First-principles data

Formula & Space group & System & Method & Relaxed interlayer spacing d_1,2 (layers numbered from the top) [Å] & Relaxed interlayer spacing d_2,3 (layers numbered from the top) [Å] & Relaxed interlayer spacing d_3,4 (layers numbered from the top) [Å] \\
\hline
tungsten carbide (WC) & P-6m2 & self-supporting film (orientation (0001), thickness 1.28 nm), 9 atomic layers thick, W-terminated top and bottom, top side covered with 6.8 ordered F adatoms per nm² & r²SCAN & 1.338 & 1.462 & 1.398 \\